First-principles data

crystal  system  functional  remark  result
breakdown of RuCl2(CO)3* into RuCl2(CO)2* and CO* on an Ru(0001) surface carrying a preadsorbed Si layer of 11.8 atoms per nm²  slab area 1.02 × 10⁻¹⁴ cm² per cell  optB88-vdW//rev-vdW-DF2  the same calculation in rev-vdW-DF2 missed its lab check on clean surfaces' barriers; the surface itself rearranges; an adsorbed state may be short-lived; it may split as it lands; the layer has a lower arrangement that the search missed; the barrier may be too high, as the path starts above the reactants' lowest state; the layer rearranges into a lower form than its reference  intrinsic activation energy of the surface step, from the adsorbed reactant 1.07 eV
reaction Co(cyclo[CCHCHCHCH])(CO)2* → Co(CO)2* + cyclo[CCHCHCHCH]* on Co/Si-terminated CoSi2(110)  -  RPBE//rev-vdW-DF2  -  intrinsic activation energy of the surface step, from the adsorbed reactant 0.59 eV
reaction Rh(acac)(cod)* → Rh(CH3C(O)CHC(CH2)O)(cod)* + H* on Rh(111) precovered with 5.7 CO per nm²  1.57 nm² cell, acac: acetylacetonate, cod: 1,5-cyclooctadiene  r2SCAN+rVV10//rev-vdW-DF2  the same calculation in rev-vdW-DF2 missed its lab check on clean surfaces' barriers; the slab's lower magnetic state isn't used  intrinsic activation energy of the surface step, from the adsorbed reactant 0.42 eV; coverage-induced shift of the transition-state energy from its clean-surface value, both relative to the gas phase -0.34 eV
dissociation of adsorbed (CH3)3CNH2 into adsorbed CH3C(CH2)(CH3)NH2 and H on Pt(111)  -  optB88-vdW//rev-vdW-DF2  the same calculation in rev-vdW-DF2 missed its lab check  intrinsic activation energy of the surface step, from the adsorbed reactant 0.96 eV; apparent activation barrier, referenced to the gas-phase reactant -0.65 eV
reaction Mo((CH3)3CN)2(N(CH3)2)2* → Mo((CH3)3CN)2(CH3NCH2)(N(CH3)2)* + H* on Si-terminated tetragonal MoSi2(112) precovered with 2.4 N(CH3)2 per nm²  slab area 1.65 × 10⁻¹⁴ cm² per cell  RPBE//rev-vdW-DF2  the reactant is unbound in this method, so this means little  intrinsic activation energy of the surface step, from the adsorbed reactant 2.62 eV
reaction Hf(HBr)N* → HfN* + HBr* on Hf/N-terminated HfN(100)  -  RPBE//rev-vdW-DF2  freeing the products takes more than this barrier; a reactant or product has no intact minimum; further bonds break past the saddle  intrinsic activation energy of the surface step, from the adsorbed reactant 0.18 eV
reaction Ni(acac)2* → Ni(acac)* + acac* on Al/Ni-terminated NiAl(110) precovered with 4.9 C2H5 per nm²  1.64 nm² cell, acac: acetylacetonate  optB88-vdW//rev-vdW-DF2  the same calculation in rev-vdW-DF2 missed its lab check on clean surfaces' barriers; the layer rearranges into a higher form than its reference, and a lower one may exist; getting through the layer probably has a higher barrier; DFT didn't follow the whole path  intrinsic activation energy of the surface step, from the adsorbed reactant 0.28 eV; apparent activation barrier, referenced to the gas-phase reactant -0.77 eV
MoO2F2* → MoOF2* + O* on Mo(110) precovered with 14.3 Zn/nm²  slab area 1.12 × 10⁻¹⁴ cm² per cell  r2SCAN+rVV10//rev-vdW-DF2  the same calculation in rev-vdW-DF2 missed its lab check on clean surfaces' barriers; the barrier may be too high, as the path starts above the reactants' lowest state  intrinsic activation energy of the surface step, from the adsorbed reactant 1.70 eV; apparent activation barrier, referenced to the gas-phase reactant 0.02 eV